{"formula": "MgPtI6", "sg": "P312, #149", "xc": "DFT (r2SCAN)", "field gradient Vzz at I [10²¹ V/m²]": 78.97, "asymmetry η of the gradient at I": 0.42, "quadrupole coupling of ¹²⁷I [MHz]": 1313.7}
{"formula": "TaI2OF5", "sg": "Cm, #8", "xc": "DFT (r2SCAN)", "field gradient Vzz at I [10²¹ V/m²]": 222.20, "asymmetry η of the gradient at I": 0.02, "frequency of ¹²⁷I's highest NQR line [MHz]": 1108.8}
{"formula": "AlICl6", "sg": "C2", "xc": "DFT (r2SCAN)", "field gradient Vzz at I [10²¹ V/m²]": -172.02, "asymmetry η of the gradient at I": 0.09, "frequency of ¹²⁷I's highest NQR line [MHz]": 857.0}
{"formula": "AuAlI4Br2", "sg": "I4/mcm, #140", "xc": "r2SCAN+rVV10", "field gradient Vzz at I [10²¹ V/m²]": 77.73, "asymmetry η of the gradient at I": 0.28, "frequency of ¹²⁷I's highest NQR line [MHz]": 381.9}